{"formula": "FeB-type titanium monosilicide", "case": "wavelength: 633, thickness: 10", "xc": "r²SCAN", "yellowness b*": 4, "chroma C*": 4, "share of sunlight that a flat surface absorbs [%]": 45, "transmittance of daylight through a film 10 nm thick [%]": 27, "width of the hyperbolic range of photon energy [eV]": 0.00, "contrast of the reflectance between polarisations at 633 nm [points]": 1}
{"formula": "NaPt6Ge4", "sg": "P-6m2, no. 187", "case": "wavelength: 633, thickness: 10", "xc": "r²SCAN", "yellowness b*": -1, "chroma C*": 6, "share of sunlight that a flat surface absorbs [%]": 44, "transmittance of daylight through a film 10 nm thick [%]": 29, "width of the hyperbolic range of photon energy [eV]": 0.00, "contrast of the reflectance between polarisations at 633 nm [points]": 8}